Computed values

| compound | space group | case | method | remark | result |
|---|---|---|---|---|---|
| carbon dioxide phase III | - | under 6 GPa | r²SCAN | - | hole mass (harmonic mean over directions) 2.137 m_e |
| BaRhSi | P213 | - | rMS-RPBEl | - | density of states within about 0.4 eV of the Fermi level 0.686 states/eV per atom |
| AuPd2NiSn2 intermetallic | P3m1 | - | HSE | - | bulk modulus 145 GPa |
| ZrFeRh4 intermetallic | F-43m | - | GAM | - | formation energy -0.17 eV per atom |
| MnCoFe2 intermetallic | P4/mmm | +0.75% uniaxial strain parallel to [001] | MEAM (force field) | - | energy relative to the unstrained cell 0.234 meV/atom; uniaxial stress, positive in tension 0.831 GPa |
| Hf2Sn3S6Se4 | P3m1 | at 2 GPa | r2SCAN+D3(BJ) | - | volume 22.6 Å³ per atom |
| Ti2Ag3 | Cmcm | - | HSE | - | volume 17.2 Å³ per atom |
| Ca2MgNi4Sn3 intermetallic | P-4m2 | - | WC | - | density of states within about 0.2 eV of the Fermi level 0.645 states/eV per atom |
| Ti4MoWNi2 intermetallic | P4/mmm | - | GGA-PBEsol | - | formation energy -0.25 eV per atom |
| Nb2Ti3V4 intermetallic | P-3m1 | - | GGA-PBEsol | - | volume 15.1 Å³ per atom |
| Al5RuCuCo2Pt | Cm | +3% uniaxial strain parallel to [010] | r²SCAN | - | volume 14.0 Å³ per atom |
| TaWMo2Co12 intermetallic | P-6m2 | biaxial ε∥ = +2%, (0001) plane | GGA-PBEsol | - | volume 11.5 Å³ per atom |
| hafnium titanium germanide HfTiGe | P4/nmm | - | LDA | - | density of states within about 0.2 eV of the Fermi level 0.813 states/eV per atom |
| AgZnTe2 | Amm2 | - | BEEF-vdW | - | calculated band gap 0.00 eV |
| Ne (neon) | Im-3m | - | HSE06+D3 | doubtful: two programs disagree under rVV10 | volume 18.1 Å³ per atom |
| Nb2AuCuAg4Te8 | I-4m2 | under 4.5 GPa | revPBE0 | - | calculated smallest direct gap 2.470 eV |
| thiourea (CH4N2S) phase VI | - | - | HISS | - | calculated smallest direct gap 5.126 eV; hole mass (harmonic mean over directions) 1.981 m_e |
| lead cadmium tin sulfide Pb2CdSnS4 | R-3m | in the Pb2CdSnSe4 lattice | r²SCAN | - | elastic constant C11 4.58 GPa; elastic constant C12 87.54 GPa; elastic constant C13 22.76 GPa; elastic constant C33 69.68 GPa; elastic constant C44 -43.28 GPa |
| CrTi5ZrN7 | R3m | - | PET-OMat-S (machine-learned potential) | - | elastic constant C44 166.8 GPa; Poisson's ratio (Hill average) 0.258; longitudinal speed of sound in a polycrystal 8.867 km/s; transverse speed of sound in a polycrystal 5.062 km/s; elastic Debye temperature 781.5 K |
| Mn5Pt | C2/m | - | PET-OMat-S (machine-learned potential) | - | shear modulus (Hill average) 77.19 GPa; Young's modulus (Hill average) 191.1 GPa; Poisson's ratio (Hill average) 0.238; longitudinal speed of sound in a polycrystal 4.704 km/s; transverse speed of sound in a polycrystal 2.758 km/s; elastic Debye temperature 389.0 K |
| silver iridium sulfide AgIrS2 | P-3m1 | - | HISS | - | volume 17.5 Å³ per atom |
| zirconium tin nitride Zr3SnN | Cmcm | - | r²SCAN | - | lowest optical phonon at the zone centre (negative if imaginary) 97.94 cm⁻¹ |
| Ir5Al intermetallic | P4/mmm | - | r²SCAN | without LO-TO splitting | highest zone-center phonon frequency 339 cm⁻¹ |
| Al6Ba4O12S | I-43m | - | HSE | - | calculated band gap 4.27 eV |